Calculated properties

[r²SCAN] chalcopyrite CuGaS2 (space group I-42d) (remark: signs depend on the cell's orientation): electrons' part of the Pockels coefficient (r41) = -1.05 pm/V, electrons' part of the Pockels coefficient (r63) = -1.04 pm/V
[r²SCAN+U] V(PO4)F (space group C2/c), at 300 K: lattice thermal conductivity = 9.0 W/(m K), isotopically pure lattice thermal conductivity = 9.0 W/(m K), lattice thermal conductivity in 100 nm grains = 6.3 W/(m K), lattice thermal diffusivity = 3.8 mm²/s, isochoric heat capacity = 2.38 MJ/(m³ K), heat capacity weighted anharmonic linewidth percent of frequency = 1.5
[r²SCAN+rVV10 and r²SCAN] tetragonal ZnCd₂MgSe₄ (space group I4̄, No. 82): largest longitudinal e = 0.23 C/m², largest longitudinal d = 4.5 pC/N, largest shear d = 7.9 pC/N, size of hydrostatic d = 0.0 pC/N, largest longitudinal g = 55.9 mV m/N, largest thickness coupling k2 = 0.7 %
[r²SCAN] rhombohedral RuAgO₃ (space group R3̄, No. 148): highest mode slope = 2.3 cm-1/GPa, highest mode Gruneisen parameter = 0.38, least Gruneisen parameter of modes from 50 cm-1 = 0.15, bulk modulus = 102 GPa
[r²SCAN and r²SCAN+rVV10] wurtzite cadmium telluride: highest polar longitudinal frequency = 167 cm-1 [experiment: CdTe (F-43m): zone-centre LO phonon = 167 cm⁻¹ (single crystal, 293 K, polished on pitch, infrared reflectivity)]
[r²SCAN] tetragonal Au₂DySi₂ (space group I4/mmm, No. 139): plasma energy = 5.1 eV, root mean square Fermi speed = 0.86 ×10⁶ m/s, states of both spins at Fermi level = 0.24 per eV per atom, electron phonon coupling lambda = 0.41, transport electron phonon coupling = 0.42, phonon energy below which half of the transport coupling lies = 9.8 meV
[r²SCAN + SOC] langasite-type BNGS, hole transport (remark: The holes are so heavy that they may hop rather than move in bands, which the calculation assumes): Seebeck coefficient at 900 K (doping 1e+18 per cm³) = 823 μV/K, Seebeck coefficient at 900 K (doping 1e+19 per cm³) = 625 μV/K, Seebeck coefficient at 900 K (doping 1e+20 per cm³) = 427 μV/K, Seebeck coefficient at 900 K (doping 1e+21 per cm³) = 230 μV/K
[r²SCAN] B20 GaPd: plasma energy = 4.7 eV, root mean square Fermi speed = 0.70 ×10⁶ m/s, states of both spins at Fermi level = 0.25 per eV per atom, electron phonon coupling lambda = 0.27, transport electron phonon coupling = 0.28, phonon energy below which half of the transport coupling lies = 13 meV
[HSE06 + SOC] tetragonal Ca₄P₂Te (space group I4̄2d, No. 122), conduction electrons: Seebeck coefficient at 600 K (doping 1e+18 per cm³) = -764 μV/K, Seebeck coefficient at 600 K (doping 1e+19 per cm³) = -566 μV/K, Seebeck coefficient at 600 K (doping 1e+20 per cm³) = -369 μV/K, Seebeck coefficient at 600 K (doping 1e+21 per cm³) = -180 μV/K
[r²SCAN + SOC] B20 RuGe (space group P213), holes (remark: The undoped crystal's own electrons and holes change the coefficient by 10 μV/K or more up to 10²⁰ per cm³ at 300 K, up to 10²¹ at 600 K and up to 10²¹ at 900 K, and the second set's often at heavier doping and lower temperature too. Those values, of which some even have their sign reversed, hang on the gap, and on giving electrons and holes the same relaxation time. HSE06 gives these bands a gap of 0.52 eV): Seebeck coefficient at 900 K (doping 1e+18 per cm³) = -12 μV/K, Seebeck coefficient at 900 K (doping 1e+19 per cm³) = -11 μV/K, Seebeck coefficient at 900 K (doping 1e+20 per cm³) = -2 μV/K, Seebeck coefficient at 900 K (doping 1e+21 per cm³) = 74 μV/K
[r²SCAN+rVV10] tetragonal GaInAs₂ (space group I4̄2d, No. 122): mean linear thermal expansion (1000 K) = 6.4 ppm/K, mean linear thermal expansion (1300 K) = 6.4 ppm/K
[r²SCAN + SOC] cubic CdO2 (space group Pa-3), holes: highest power factor over relaxation time (with a coefficient of at least 100 microvolt per K, 300 K) = 17 ×10¹⁰ W/(m K² s)
[r²SCAN] monoclinic TaLa₂LiO₆ (space group P2₁/c, No. 14): volume = 13 Å³ per atom
[HSE06 + SOC] cubic BeCd₃Se₄ (space group P4̄3m, No. 215), conduction electrons: Seebeck coefficient at 300 K (doping 1e+18 per cm³) = -251 μV/K, Seebeck coefficient at 300 K (doping 1e+19 per cm³) = -92 μV/K, Seebeck coefficient at 300 K (doping 1e+20 per cm³) = -24 μV/K
[r²SCAN + SOC] tetragonal SnZn₂S₄ (space group I4̄2m, No. 121), hole transport: Seebeck coefficient at 900 K (doping 1e+18 per cm³) = 779 μV/K, Seebeck coefficient at 900 K (doping 1e+19 per cm³) = 581 μV/K, Seebeck coefficient at 900 K (doping 1e+20 per cm³) = 384 μV/K, Seebeck coefficient at 900 K (doping 1e+21 per cm³) = 195 μV/K
[r²SCAN] orthorhombic In₁₁Ni₆La₅ (space group Cmmm, No. 65) (remark: without LO-TO splitting): highest zone-center phonon frequency = 218 cm⁻¹